Cu₂SiSe₂S [Cmc2₁, No. 36] by N12 → mh* (harmonic average over directions) 0.737 mₑ
SrZrSb₂O₈ [Cmmm, No. 65] by DFT (PBEsol) → mh* (harmonic average over directions) 2.664 mₑ, shear modulus (VRH average) 72.50 GPa, Hill-averaged Young's modulus 189.2 GPa, frequency of the highest optical mode at Γ in the computed cell 761.1 cm-1, Poisson's ratio (Hill) 0.305, longitudinal sound velocity vl (polycrystalline) 6.717 km/s
Mg2Hg4SeS5 [P1] by hybrid DFT (HSE06) → mh* (harmonic average over directions) 0.326 mₑ, energy of mixing ΔE_mix (reference states: MgHg₂S₃ and MgHg₂Se₃, both in space group Cm) 5.405 meV atom⁻¹
Bi₇SbS₁₂ [Pm, No. 6] by TPSS → mh* (harmonic average over directions) 3.998 mₑ
Sb₄Te₃SeBr₄ [P3m1, No. 156] by r2SCAN+D3(BJ) → mh* (harmonic average over directions) 0.970 mₑ, shear modulus (VRH average) 13.24 GPa, Hill-averaged Young's modulus 33.31 GPa, C11 58.45 GPa, C12 16.56 GPa, C13 11.59 GPa
Rb₂MgHF₃ [Immm, No. 71] by r2SCAN+rVV10 → mh* (harmonic average over directions) 2.236 mₑ
InGaTeS [Pm, No. 6] by DFT (r2SCAN) → mh* (harmonic average over directions) 0.356 mₑ
Ga₃AlPAs₃ [Pmm2, No. 25] by DFT (PBEsol) → mh* (harmonic average over directions) 0.150 mₑ
CaZnTeO₅ [C2/c, No. 15] by BEEF-vdW → mh* (harmonic average over directions) 2.091 mₑ
Mg₂Pb₃Se₃S₂ [Imm2, No. 44] by DFT (r2SCAN) → mh* (harmonic average over directions) 0.303 mₑ, median optical transition energy E_med 3.718 eV
In4Hf2SnO12 [P1] by MVS (remark: doubtful) → mh* (harmonic average over directions) 2.780 mₑ
LaBiO₂Te [I4mm, No. 107] by BEEF-vdW → mh* (harmonic average over directions) 0.616 mₑ
Pb3CdSnTe5 [Cm] by DFT (r2SCAN) → mh* (harmonic average over directions) 0.194 mₑ
Mg₂TaN₃ [C2/m, No. 12] by DFT (r2SCAN) → mh* (harmonic average over directions) 0.518 mₑ
Ag₃CdHg₂P₃S₁₂ [C2, No. 5] by DFT (PBEsol) (remark: doubtful) → mh* (harmonic average over directions) 0.708 mₑ
Na2SnGeF4Br2 [Pm] by hybrid DFT (HSE06) (remark: doubtful) → mh* (harmonic average over directions) 1.577 mₑ
Sr₅NbV₃O₁₅ [P3m1, No. 156] by DFT (PBEsol) (remark: doubtful) → mh* (harmonic average over directions) 1.546 mₑ
Li₃PS₃O [Cm, No. 8] by TASK → mh* (harmonic average over directions) 1.371 mₑ
ordered WSe₀.₅Te₁.₅ [P2/m, No. 10], two-dimensional (2D) nanosheet, 1 layer by rev-vdW-DF2 → mh* (harmonic average over directions) 0.433 mₑ
SbSeO [C2, No. 5], two-dimensional (2D) nanosheet, 1 layer by r2SCAN+D3(BJ) → mh* (harmonic average over directions) 0.285 mₑ
Sc₄Se₃STe₂ [Cm, No. 8] by rVV10 (remark: doubtful: the gap is so narrow that the bands may be inverted) → mh* (harmonic average over directions) 0.435 mₑ
Fe₄TeSe₃S₄ [Cm, No. 8] by mBEEF → mh* (harmonic average over directions) 0.664 mₑ, energy of mixing ΔE_mix (reference states: FeSeS and FeTeS, both in space group P2/m) 20.18 meV atom⁻¹
ordered CdS₀.₂Te₀.₈ [Cm, No. 8] by DFT (r2SCAN) → mh* (harmonic average over directions) 0.224 mₑ
ScOBr [Pmmn, No. 59] by DFT-LDA → mh* (harmonic average over directions) 1.557 mₑ
KHgS [C2/m] by r2SCAN+rVV10 → mh* (harmonic average over directions) 1.524 mₑ
CsKLi₂TiSe₄ [P2, No. 3] by DFT (r2SCAN) → mh* (harmonic average over directions) 1.008 mₑ, median optical transition energy E_med 5.726 eV, energy of mixing ΔE_mix (reference states: K₂Li₂TiSe₄ and Cs₂Li₂TiSe₄, both in space group C222) 3.552 meV atom⁻¹
SrCaSCl₂ [P2/m, No. 10] by rVV10 → mh* (harmonic average over directions) 1.074 mₑ, shear modulus (VRH average) 13.40 GPa, Hill-averaged Young's modulus 34.25 GPa, frequency of the highest optical mode at Γ in the computed cell 257.0 cm-1, energy of mixing ΔE_mix (reference states: Ca₂SCl₂ and Sr₂SCl₂, both in space group R-3m) 7.907 meV atom⁻¹, Poisson's ratio (Hill) 0.278
HgGaTeI [P3m1, No. 156] by r2SCAN+rVV10 → mh* (harmonic average over directions) 0.344 mₑ
BaScCuTe₃ [Cmcm, No. 63] by DFT (r2SCAN) → mh* (harmonic average over directions) 0.311 mₑ
ordered Ba₀.₇₅Ca₀.₂₅O [Pm-3m, No. 221] by HSE12 → mh* (harmonic average over directions) 0.847 mₑ
VCrCl₄I₂ [C2/m, No. 12] by r2SCAN+rVV10 (remark: not the ground state; doubtful) → mh* (harmonic average over directions) 4.028 mₑ
CaPb₂SnTe₄ [P2/m, No. 10] by DFT (PBEsol) (remark: doubtful) → mh* (harmonic average over directions) 0.076 mₑ